Calculated properties

r²SCAN ΔSCF on r²SCAN+rVV10 geometries run on bare wurtzite ZnO(10-10), C atom (in C6H18HfN3; bonded to 3 H and N; one of 6 alike) of the adsorbed product of the step Hf(NMe2)4 → Hf(NMe2)3* + NMe2*, coverage 0.75 per nm² (remark: not checked against measurements; the product may have lower forms) finished: C 1s binding energy shift relative to C bonded to 3 H and one N in gas-phase TDMAH = -0.18 eV, initial-state contribution to ΔCEBE(C 1s) w.r.t. C bonded to 3 H and N in an isolated Hf(NMe2)4 molecule = 0.87 eV, part of the C 1s core-level shift arising from screening of the core hole, referenced to C bonded to 3 H and N in tetrakis(dimethylamino)hafnium vapor = -1.05 eV
ωB97M-V//ωB97X-D3(BJ) run on gas-phase fragmentation of the TiClBr3⁻ anion to Cl⁻ and neutral TiBr3 (remark: not checked against measurements; unsure, as CCSD(T) disagrees) finished: dissociation energy (T = 0 K) = 3.26 eV
LAK on r²SCAN geometries run on amorphous In-Ga oxide (In:Ga = 1:1), O atom (neighbours Ga at 2.10 Å (which has 4 O), In at 2.13 Å (6 O), In at 2.28 Å (5 O), In at 2.29 Å (7 O); 3.08 Å from the defect) at an O vacancy (charge +1; the missing O was bonded to 1 In and 2 Ga; nearest metals Ga at 1.7 Å, Ga at 1.7 Å, In at 2.6 Å, In at 3.6 Å and In at 3.9 Å) (remark: a learned potential made the glass; this form is never the stable one in HSE06) finished: s-projected atomic spin population (PAW sphere) = 0.005 electrons, spin-up minus spin-down p occupancy of the atom's PAW sphere = 0.053 electrons
r²SCAN run on Ru at the coincidence interface of Mo(110) with Al-terminated α-Al2O3(0001), one solute atom per 0.77 nm², matched at 11:4 surface cells, rotated by 7.1°, Al2O3 strained by 2.4% and -3.9% (remark: not checked against measurements; an idealized interface, with no sites tried inside the Al2O3; the cell's two interfaces act on each other across the thin layer) finished: solute segregation energy to the free Mo fracture surface relative to a substitutional site in bulk Mo (negative if bound) = -1.17 eV
PBEsol (partly with r²SCAN force constants) + T-matrix and Boltzmann transport run on 3C-SiC (F-43m), Hf on C's site, neutral, Hf relaxed off the site, like an interstitial beside a vacancy, 1e20 defects/cm³ (remark: the same calculation in r2SCAN missed its lab check; may not be converged in the phonon mesh; from a small supercell, whose images affect the defect strongly) finished: κL at 200 K = 135 W/(m K), κL at 400 K = 98.1 W/(m K), κL at 600 K = 78.6 W/(m K)
LC-ωPBE-D3(BJ)/SMD//B3LYP-D4 with no outer waters and a literature proton hydration energy run on deprotonation of [In(HO2)(H2O)5]²⁺ in water to give [In(HO2)(OH)(H2O)4]⁺ and H⁺, ligand, in any protonation state: peroxide (remark: the same calculation in ωB97M-V/SMD missed its lab check; the method's mean absolute error on like measurements is 4.1 log units) finished: acid dissociation exponent at 25 °C = 2.3
rev-vdW-DF2 run on Si3H8* + Cl* → SiH3SiH2SiH2* + HCl* on Si-terminated tetragonal WSi2(112) finished: TS Si···H distance (bond cleavage) = 1.81 Å, forming H-Cl bond distance at the TS = 1.72 Å, modulus of the imaginary harmonic frequency of the transition structure on a rigid slab = 791 cm⁻¹, net Bader charge of the adsorbate at the transition state = -0.41 e, zero-point vibrational energy correction to the forward reaction barrier = -0.11 eV
r²SCAN run on amorphous indium gallium zinc oxide with an atomic ratio of In:Ga:Zn = 5:1:3, O atom (bonded to 4 In; 3.65 Å from the defect) at an O vacancy (charge +2; the missing O was bonded to 4 In; nearest metals In at 2.2 Å, In at 2.4 Å, In at 2.4 Å, In at 2.4 Å and Zn at 3.6 Å) (remark: not checked against measurements; a learned potential made the glass; without the cell's charged background, about 0.2 eV higher per unit of positive charge; with the core hole its sign may differ) finished: initial-state O 1s core-level binding energy shift relative to the O average in the defect-free film = 0.05 eV, initial-state oxygen 1s core-electron binding energy minus that of the same atom without the defect = -0.03 eV
ωB97M-V/SMD//B3LYP-D4 run on first transition state in the aqueous cleavage of the Si-O bond of Si(CH3)(OH)2-OSiH3 (a cluster model of a low-k organosilicate) by water (helped by F⁻), 3 further explicit waters, etchant at 1 mol/L, associative path; at this point: Si-O forms finished: Wiberg index of the scissile Si–O bond to the leaving group = 0.63, central Si atomic charge (IAO) = 1.80 e, intrinsic atomic orbital (IAO) charge of the departing oxygen = -1.03 e, Si-O Wiberg bond order (forming bond) = 0.22
r²SCAN + Boltzmann transport with a constant mean free path run on Ir3Sn7 (Im-3m), r2SCAN structure (remark: this method missed its lab check) finished: ordinary RH (295 K, B → 0) = 171 ×10⁻¹⁰ m³/C
HSE06 on r²SCAN geometries run on Ga2O3 (amorphous), O atom (bonded to 3 Ga; 3.24 Å from the defect) at interstitial H (charge +1; as a hydroxyl; nearest metals Ga at 2.4 Å, Ga at 2.5 Å, Ga at 2.5 Å, Ga at 2.7 Å and Ga at 2.8 Å) (remark: such values missed their lab check; a learned potential made the glass) finished: electric quadrupole coupling constant C_Q of the O-17 nucleus = 5.92 MHz
rev-vdW-DF2 run on cyclic C(CH2)CHCHCHCH adsorbed on the Ir(111) surface (remark: this method missed its lab check) finished: energy of adsorption (negative = exothermic) = -3.74 eV, ΔE_form (ref. CH4(g) and H2(g)) = 4.10 eV
HSE06+D3(BJ)//r²SCAN+rVV10 run on adsorbed Ir cluster of 2 atoms on alpha-cristobalite SiO2 (101) having 4.9 NH2 sites per nm², most stable structure located, not reacted with the substrate (remark: the same calculation in r2SCAN+rVV10 missed its lab check; may include a change of the surface itself; rests on an intact structure that is metastable against reacting with the surface; the surface is metastable, as it has a lower form) finished: energy gain per atom on clustering of isolated adatoms (positive if clustering is favourable) = 0.17 eV, energy cost of splitting off one atom as an isolated adatom = 0.34 eV, Eb = (E_slab + n E_atom − E_cluster/slab)/n = 3.05 eV
HSE06 on r²SCAN geometries run on InGaZnO4 quenched into the amorphous state at 270 K ps⁻¹, O atom (neighbours Ga at 1.84 Å (which has 4 O), Ga at 1.92 Å (4 O), In at 2.24 Å (5 O), In at 2.46 Å (6 O); 3.13 Å from the defect) at an O vacancy (charge +2; the missing O was bonded to 1 In, 1 Ga and 1 Zn; nearest metals Zn at 1.7 Å, In at 2.1 Å, Ga at 2.9 Å, Zn at 3.2 Å and Zn at 3.5 Å) (remark: such values missed their lab check; a learned potential made the glass; includes a lasting rearrangement of the glass) finished: electric quadrupole coupling constant C_Q of the O-17 nucleus = -3.34 MHz, asymmetry parameter η of the electric field gradient tensor = 0.49
optB86b-vdW on r²SCAN geometries run on TaSi2 (P6222), Zn migration by the interstitial mechanism (remark: not checked against measurements) finished: activation energy for migration in the [100] direction = 0.77 eV, migration barrier in all three dimensions = 1.45 eV, E_sol of Zn at the highest saddle point (μ_Zn = E_bulk) = 4.63 eV
r²SCAN+rVV10 run on hydroxylated α-Al2O3(0001) surface with 15.3 bridging OH groups per nm², surface O atom (bonded to H and 2 Al, and to Al of the adsorbate; donating 2 H bonds to O; 0.2 Å above the adsorbate-free surface's top heavy atom) beside intact adsorbed AlEt3, adsorbed at an areal density of 0.73/nm² finished: O–H bond length = 0.99 Å, smallest bond length d(O–Al) = 1.91 Å, length of the longest oxygen–aluminum bond = 2.16 Å, oxygen–aluminum bond distance to the adsorbate = 1.94 Å, min. donated HB length (H···O) = 2.04 Å
HSE06 ΔSCF run on SiO2 on Si0.75Ge0.25(001) biaxially strained to the Si lattice constant, O atom (bonded to 2 Si at 1.62 to 1.64 Å with an angle of 133°; 3.4 Å from the defect's centre; 3.0 Å into the amorphous SiO2 from the interface) at an O vacancy (charge 0; 0.7 Å into the amorphous SiO2 from the interface) in a stack (remark: atoms' shifts narrowly missed their lab check; one small model of the interface; the alloy is an ordered stand-in) finished: O 1s BE shift vs. the same atom without the defect = 0.02 eV
transition-state theory on ωB97M-V//r²SCAN+rVV10 run on β-Si3N4(0001) with 6.0 OH and 6.0 NH per nm², reaction O-H* + HfCl4 → O-HfCl3* + HCl at a full inhibitor layer of (dimethylamino)trimethylsilane (bound by SiMe3(NMe2) + H* → SiC3H9* + C2H7N; 2.0 per nm²), 1.50 nm² cell, gas at 10 Pa (remark: not checked against measurements; from a constrained structure, not a true saddle; the slab has a lower form; with estimated vibrations) finished: kB T² d ln k/dT for the reaction from the adsorbed state at 250 °C = 1.09 eV, lg(k/s⁻¹) for the reaction starting from the adsorbed state, 250 °C = 1.1, log10 of the reaction probability per impingement at T = 250 °C = -12.6
r²SCAN+rVV10//rev-vdW-DF2 run on CH3N(ads) → CH3(ads) + N(ads) on the Cu(111) surface (remark: the same calculation in rev-vdW-DF2 missed its lab check) finished: barrier height from the adsorbed reactant to the transition state = 2.15 eV
r²SCAN+rVV10 run on Mo(110) + 0.9 F nm⁻² (terrace), etch step *MoF4 + *F → MoF5(g) (the Mo is an adatom, and takes F from the terrace), 1.12 nm² slab cell finished: ZPE correction to Ea = 0.00 eV
optB88-vdW//rev-vdW-DF2 run on surface reaction SiCl_ads + H_ads → HCl_ads + Si_ads on W(110) (remark: the same calculation in rev-vdW-DF2 missed its lab check; only an estimate, as no saddle converged) finished: energy barrier measured from the isolated adsorbed reactants = 2.33 eV
r²SCAN run on polar orthorhombic (Pca21) Hf0.5Zr0.5O2 with Sc on 6.25% of the cation sites and compensating vacancies on 1.56% of the O sites, (001) film at -1% biaxial strain, one quasi-random Hf15Zr15Sc2O63 cell (remark: not checked against measurements) finished: direction-averaged clamped-strain static permittivity = 22.5, εzz^S (static, z along the film normal) = 24.4, ε∞ (mean) = 4.83, κ along the long axis a (static, fixed strain) = 19.6, εb at fixed strain (static) = 23.4, polar-axis (c) static dielectric constant, strain-clamped = 24.4
optB88-vdW//rev-vdW-DF2 run on reaction Ru(C2H5)Cp(CO)2* + O* → Ru(C2H4)Cp(CO)2* + OH* on Ru(0001) (remark: this method puts whole depositions too far uphill) finished: ΔEr (each adsorbed species calculated separately) = -0.71 eV
ωB97M-V/SMD//B3LYP-D4 run on Si–O bond cleavage by H2O in the gallium silicate cluster Si(OH)3-OGa(OH)2(H2O) in aqueous solution, associative pathway in pure water, 3 extra explicit H2O (remark: this method missed its lab check; the metal has fewer neighbors than in many solids, so may react far more easily than its film; the metal may hold too few waters; forms with a further bridge, which can be much lower, were left out) finished: in vacuo electronic energy contribution to the free energy of activation at 25 °C = 64.5 kJ/mol, implicit solvation contribution to the free energy barrier at 25 °C = 20.0 kJ/mol, ZPE part of the Gibbs barrier (25 °C) = -8.0 kJ/mol, ΔH_therm contribution to ΔG‡(25 °C) = -1.5 kJ/mol, activation entropy term −TΔS‡ at 25 °C = 2.6 kJ/mol